crystal & space group & case & functional & remark & result \\
\hline
Al7 In1 N8 & Cm & Pd(In), ordered alloy & HSE & - & dNN(Pd–N) at q = -1 2.11 angstrom; Pd dopant offset from the lattice site at q = -1 0.07 angstrom; dNN(Pd–N) at q = -2 2.11 angstrom; Pd dopant offset from the lattice site at q = -2 0.33 angstrom; dNN(Pd–N) at q = -3 2.12 angstrom; Pd dopant offset from the lattice site at q = -3 0.48 angstrom \\
Al7BN8 & Cm & interstitial Pd, an ordered alloy & HSE & this charge state isn't settled & dNN(Pd–N) at q = +4 2.02 angstrom; dNN(Pd–B) at q = +2 1.99 angstrom; dNN(Pd–B) at q = +1 1.92 angstrom; dNN(Pd–B) at q = 0 1.88 angstrom; dNN(Pd–B) at q = -1 1.94 angstrom; dNN(Pd–B) at q = -3 1.94 angstrom \\